Computed values

When a bilayer of α-In2Se3 (fourfold side up) on α-In2Se3 (fourfold side down) midway between AbBcA BaCcB and AbBcA CbAaC stacking (biaxial strain of +4%, stacking sequence read from the bottom up, capital letters denote anions) is calculated with optB86b-vdW (remark: not checked against measurements; rough, as the gap is nearly or fully closed; sensitive to the choice of valence shells), the stacking energy with respect to AbBcA BaCcB is 31.75 meV per unit cell and the perpendicular distance between facing atomic planes of neighbouring layers is 2.957 Å.
When a bilayer of α-In2Se3-type In2S3 (fourfold side up) on α-In2Se3-type In2S3 (fourfold side down) in AbBcA AcBbA stacking (stacking order: bottom → top, anions: uppercase) is calculated with r2SCAN+rVV10 (remark: not checked against measurements; a layer's own planes slip at some shifts, so it may keep its form only by symmetry), the stacking energy with respect to AbBcA BaCcB is 94.13 meV per unit cell and the perpendicular distance between facing atomic planes of neighbouring layers is 3.785 Å.